First-principles data

- GaB4N5 in P3: r2SCAN volume 6.9 Å³ per atom
- TiGeVO6 in P-421m: r2SCAN+U volume 9.9 Å³ per atom
- BaPt2B2 in I4/mmm: PBEsol volume 17.2 Å³ per atom
- LiBiSe2 in R-3m: r2SCAN+rVV10 volume 23.9 Å³ per atom
- Hg2Ni3O8 in C2/m: r2SCAN+U volume 11.1 Å³ per atom
- CsZr2Ti3NbO13 in P-1: r2SCANh volume 17.5 Å³ per atom
- Ba3CaAlO4(AsO4) in Pc: r2SCAN volume 15.9 Å³ per atom
- LaNd2BiThO4Te in P4mm: HSE06 volume 21.6 Å³ per atom
- BaLaThCu3Sb4 in I212121: r2SCAN+rVV10 volume 24.4 Å³ per atom
- Cu5HgSn2Te4Se4 in P-42m: r2SCAN volume 26.2 Å³ per atom
- Cu3Au3Ta2Te8 in R3m: r2SCAN volume 28.7 Å³ per atom
- Be5ZnAs2Se3 in Imm2: r2SCAN+rVV10 volume 16.9 Å³ per atom
- SiTe4 in P-4: r2SCAN+rVV10 volume 34.0 Å³ per atom
- Ni2CrWO8 in P1: r2SCAN volume 10.0 Å³ per atom
- LuTaP2 in P63/mmc: r2SCAN volume 18.4 Å³ per atom
- V5ReSi2 in P-4m2: r2SCAN volume 12.9 Å³ per atom
- HgBS in P-3m1: r2SCAN+rVV10 volume 17.4 Å³ per atom
- Cs3InAs2 in Pbca: r2SCAN+rVV10 volume 41.2 Å³ per atom
- PbGe3O8 in P-3m1: r2SCAN volume 10.8 Å³ per atom
- LiAl3GeSb2 in Imm2: HSEsol volume 24.0 Å³ per atom
- YSc2Al9 in Cmmm: r2SCAN volume 17.7 Å³ per atom
- Pd5CuCd3 in I4mm: r2SCAN volume 15.8 Å³ per atom
- Pr(SH)2Br in P21/m: r2SCAN volume 20.1 Å³ per atom
- Tl2HgS4 in I-42m: r2SCAN+rVV10 volume 26.0 Å³ per atom